When a (112)-oriented CrZrSi surface (space group No. 62) is calculated with DFT (r2SCAN), the work function is 4.17 eV. We ran DFT (r2SCAN) on TaTiFeO6 (space group No. 102) (start: r²SCAN) and found that its band gap of the r2SCAN run from which G0W0 starts is 1.84 eV. When BaNaGe (space group No. 63) is calculated with DFT (r2SCAN), the bulk modulus is 18 GPa. When LiPd6Zn2 (space group P42/mnm) is calculated with DFT (r2SCAN), the bulk modulus is 150 GPa. We ran r2SCAN+rVV10 on Pb15MnS48 (space group P1) and found that its volume is 25.5 Å³ per atom. When ZrSr2N2 (space group No. 164) is calculated with r2SCAN+rVV10, the energy of formation is -1.19 eV per atom. When the (0001) surface of Ba3NiRu2O9 (space group P63/mmc) is calculated with DFT (r2SCAN), the surface energy is 1.00 J/m². We ran DFT (r2SCAN) on Y3Rh3Ga8 (space group Immm) and found that its shear modulus is 56 GPa and its Young's modulus is 143 GPa. We ran DFT (r2SCAN) on a (0001)-oriented GaMgLa surface (space group No. 189) and found that its surface energy is 1.16 J/m². When Li4Ag7Cd (space group P-1) is calculated with DFT (r2SCAN), the density is 7.39 g/cm³, the energy above competing phases is 13 meV/atom, the cohesive energy is 2.43 eV/atom and the states at Fermi level is 0.28 per eV per atom. When Ba3InN (space group C2/m) is calculated with r2SCANh, the density is 4.94 g/cm³ and the energy above competing phases is -10 meV/atom. We ran DFT (r2SCAN) on SnPd5Si (space group No. 123) and found that its bulk modulus is 172 GPa. When a (01-13)-oriented Ti4Sc2O9 surface (space group No. 165) is calculated with DFT (r2SCAN), the surface energy is 1.36 J/m². When Ni2Te4Br (space group No. 63) is calculated with r2SCAN+rVV10, the barrier to sliding is 1.45 meV/Å² and the barrier to sliding, at the harder gap if there are two is 1.45 meV/Å². We ran DFT (r2SCAN) on RuTeSe (space group No. 198) and found that its shear modulus is 90 GPa and its Young's modulus is 221 GPa. We ran DFT (r2SCAN) on PdCuSe4 (space group No. 13) and found that its density is 6.55 g/cm³, its energy above competing phases is 50 meV/atom, its cohesive energy is 3.20 eV/atom and its states at Fermi level is 0.66 per eV per atom.